Computed values

Fe2Ge3 (space group P-4c2), neutral Fe vacancy (site 2 of 3), 40-atom cell, Ge-rich by r2SCAN meta-GGA → ΔEf 1.64 eV